DFT results

Y$_2$PtSi (Amm2), neutral Si vacancy, pure-element reservoirs, 24-atom supercell by SevenNet-0 (machine-learned potential) -> formation energy E$_f$ 1.8 eV
YAuIn (P-62m), (10-10) face, d$_{slab}$ = 19.8 Å by r2SCAN -> average nearest-neighbour interatomic distance 2.903 Å, slab thickness between the outermost nuclei 18.32 Å, closest atom–atom distance 2.818 Å
TiRu$_6$Al$_5$ (Cmmm), (010) face, d$_{slab}$ = 12.7 Å by optPBE-vdW -> DOS within ~0.2 eV of E$_F$ 0.871 states/eV per atom
Hf2MoRu (P4/mmm), Ni substituting for Ru, 1 in 8 by SG4 -> DOS within ~0.4 eV of E$_F$ 0.853 states/eV per atom
BaHf$_3$N$_4$ (P6$_3$/mmc), N-site P (3-fold site), 1 of 24 replaced by mBEEF -> DOS within ~0.4 eV of E$_F$ 0.264 states/eV per atom
Co$_2$PtNi$_4$ (Imm2), (010) face, d$_{slab}$ = 8.7 Å by r2SCAN-L -> net spin moment 1.0 μB per atom
Ag$_5$Al$_2$ (R-3m) by PBEsol -> C33 194.7 GPa, C44 30.17 GPa, Poisson's ratio (Hill) 0.357, polycrystalline P-wave velocity 4.305 km/s, polycrystalline shear wave velocity 2.029 km/s, Debye temperature from elastic constants 267.9 K
Cu5ZnO8 (I-4m2), Ni substituting for Cu (4-fold site), 1 in 10 by r2SCAN -> highest spin moment of any atom 1.960 Bohr magnetons
GaBP2 (Pm), neutral Li interstitial, 24-atom cell by r2SCAN -> maximum atomic displacement in the host lattice 0.150 Å
Y$_3$NiZn$_2$Al$_3$ (P-62m), (10-10) face, d$_{slab}$ = 18.0 Å by PBEsol -> DOS within ~0.2 eV of E$_F$ 0.767 states/eV per atom
InAlS3 (C2/m), sheet, 2 layers by r2SCAN+D3(BJ)-ATM -> cleavage energy E$_{cl}$ 0.2 J m⁻²
VMo3Ge5Si3 (Pm), neutral Si vacancy (next to 2 Ge, 2 Mo and 2 V), 24-atom cell by r2SCAN -> average outward relaxation of the first-neighbor shell around the defect 0.038 Å, maximum atomic displacement in the host lattice 0.131 Å